Calculated properties

compound; symmetry; theory; remark; lowest zone-center optical phonon frequency (negative if imaginary) [1/cm]
Al₂Co; P3̄m1; EAM (force field); doubtful: it relaxed to a cell whose proportions differ from the given one's by over 8%; 98.86